Calculated properties

gas-phase reaction CH3CH(CH3)OH → CH3CHOH + CH3 by a collision-limit estimate on r2SCAN-D4//PBE0-D3(BJ) with Lindemann falloff (remark: not checked against measurements) → log10 of an upper bound on the rate constant in s⁻¹ (300 °C, in 100 Pa of N2) -10.4
gas-phase reaction Al(C2H5)2Br → Al(C2H5)2 + Br by a collision-limit estimate on r2SCAN-D4//PBE0-D3(BJ) with Lindemann falloff (remark: not checked against measurements) → log10 of an upper bound on the rate constant in s⁻¹ (300 °C, in 100 Pa of N2) -22.8
gas-phase reaction MoOCl4 → MoOCl3 + Cl by a collision-limit estimate on ωB97M-V//PBE0-D3(BJ) with Lindemann falloff (remark: not checked against measurements) → log10 of an upper bound on the rate constant in s⁻¹ (300 °C, in 100 Pa of N2) -0.9
gas-phase reaction Ir(MeCp)(chd) → IrH(chd) + cyclo[C(CH2)CHCHCHCH], chd: 1,3-cyclohexadiene by transition-state theory on CCSD(T)//PBE0-D3(BJ) with Lindemann falloff (remark: the same calculation in ωB97M-V missed its lab check on main-group rates; the saddle lies below the separated products; a bond opens before this saddle, over an unknown barrier) → log10 of an upper bound on the rate constant in s⁻¹ (300 °C, in 100 Pa of N2) -13.8
gas-phase reaction Al(hfac)Cl2 → Al(hfac)Cl + Cl, hfac: hexafluoroacetylacetonate by a collision-limit estimate on ωB97M(2)//PBE0-D3(BJ) with Lindemann falloff (remark: not checked against measurements) → log10 of an upper bound on the rate constant in s⁻¹ (300 °C, in 100 Pa of N2) -23.3
gas-phase reaction MeCpH → cyclo[C(CH2)CH2CHCHCH] + H, MeCpH: 1-methylcyclopentadiene by a collision-limit estimate on CCSD(T)//PBE0-D3(BJ) with Lindemann falloff (remark: not checked against measurements) → log10 of an upper bound on the rate constant in s⁻¹ (300 °C, in 100 Pa of N2) -14.8
the gas-phase reaction CH3CH2CH2N(CH3)CH3 → CH3CH2CH2 + N(CH3)2 by a collision-limit estimate on CCSD(T)//PBE0-D3(BJ) with Lindemann falloff (remark: not checked against measurements) → log10 of an upper bound on the rate constant in s⁻¹ (300 °C, in 100 Pa of N2) -9.3
the gas-phase reaction Rh(MeCp)(chd) → Rh(MeCp) + chd, chd: 1,3-cyclohexadiene by a collision-limit estimate on ωB97M-V//PBE0-D3(BJ) with Lindemann falloff (remark: not checked against measurements; unsure, as CCSD(T) disagrees; the products need a change of spin) → log10 of an upper bound on the rate constant in s⁻¹ (300 °C, in 100 Pa of N2) -7.5